First-principles data

Within r2SCAN+rVV10, a surface O atom (bonded to 2 Al, and to Si of the adsorbate; 0.2 Å above the adsorbate-free surface's top heavy atom) beside reacted SiH3(NiPr2) (split into C6H16NSi (on Al and O) and H (on Al)) on bare α-Al2O3(0001) (coverage 0.73 per nm²) (remark: other products may be lower) is found to have a distance from O to its nearest bonded Al neighbour of 1.85 Å, a d_max(O–Al) of 1.97 Å and a surface–adsorbate O–Si bond length of 1.68 Å.